{"compound": "silver lithium indium selenide AgLiIn2Se4", "space_group": "No. 82", "method": "HLE16", "computed minimum vertical band gap [eV]": 1.824}